Sr2MgAu3Al4 (P-4m2, #115), neutral Al vacancy (site 2 of 3), 30-atom cell
functional: r2SCAN+SOC
D(E) averaged from about 0.4 eV below to about 0.4 eV above E_F: 0.482 states/eV per atom

Hf4Ti4C5 (R3m, #160), P incorporated on the C sublattice (site 3 of 3), 1 in 10
functional: TM
D(E) averaged from about 0.4 eV below to about 0.4 eV above E_F: 0.444 states/eV per atom

TiV5Sn2 (P-4m2, #115), neutral Ti vacancy, 32-atom cell
functional: HSE06
D(E) averaged from about 0.4 eV below to about 0.4 eV above E_F: 0.802 states/eV per atom

NbW3S2Se6 (Imm2, #44), neutral Se vacancy (site 3 of 3), 24-atom cell
functional: r2SCAN+rVV10
D(E) averaged from about 0.4 eV below to about 0.4 eV above E_F: 0.377 states/eV per atom

Au14ZnIn (P4/mmm, #123)
functional: optB88-vdW
D(E) averaged from about 0.4 eV below to about 0.4 eV above E_F: 0.314 states/eV per atom

MgSc2Pd4Sn (R-3m, #166), neutral Sc on the Pd site (next to 3 Mg, 6 Pd, 4 Sc and 1 Sn), 32-atom cell
functional: PBEsol
D(E) averaged from about 0.4 eV below to about 0.4 eV above E_F: 0.538 states/eV per atom

Cu2ZnAlSe4 (I-42m, #121)
functional: GAM
D(E) averaged from about 0.4 eV below to about 0.4 eV above E_F: 0.509 states/eV per atom

famatinite Cu3SbS4, Na incorporated on the Cu sublattice (site 1 of 2), 1 in 12
functional: PBEsol
D(E) averaged from about 0.4 eV below to about 0.4 eV above E_F: 0.313 states/eV per atom

A15 V3Sb (Pm-3n, #223), Ge incorporated on the Sb sublattice, 1 in 8
functional: PBEsol
D(E) averaged from about 0.4 eV below to about 0.4 eV above E_F: 0.944 states/eV per atom

CaPdAs2 (P21/m, #11), Ga incorporated on the As sublattice (4-fold site), 1 in 16
functional: PBEsol
D(E) averaged from about 0.4 eV below to about 0.4 eV above E_F: 0.348 states/eV per atom

Pt2Se3Te (Pm, #6), neutral Pt vacancy (next to 4 Se and 2 Te), 24-atom cell
functional: r2SCAN
remark: doubtful: the cell, or its vacuum, may be too small for this result
D(E) averaged from about 0.4 eV below to about 0.4 eV above E_F: 0.326 states/eV per atom

RuCu3Al6 (P3m1, #156)
functional: PBEsol
D(E) averaged from about 0.4 eV below to about 0.4 eV above E_F: 0.221 states/eV per atom

Ag7Al (Fm-3m, #225), Ga incorporated on the Al sublattice, 1 in 4
functional: PBEsol
remark: doubtful
D(E) averaged from about 0.4 eV below to about 0.4 eV above E_F: 0.250 states/eV per atom

Y6BiP2Te3 (P-1, #2), Sc incorporated on the Y sublattice (next to 1 Bi, 2 P and 3 Te), 1 in 18
functional: HSE06
D(E) averaged from about 0.4 eV below to about 0.4 eV above E_F: 0.279 states/eV per atom

Li4Fe3CoO8 (C2/m, #12), neutral O vacancy (site 2 of 3), 32-atom cell
functional: HSE06
remark: doubtful: the cells may be in different spin or electronic states, so their differences needn't come from the stated change
D(E) averaged from about 0.4 eV below to about 0.4 eV above E_F: 0.003 states/eV per atom
total spin magnetic moment of the cell: 14 μB
maximum local spin moment: 3.646 μB

V6MoSi (Pm-3, #200)
functional: PBEsol
D(E) averaged from about 0.4 eV below to about 0.4 eV above E_F: 0.965 states/eV per atom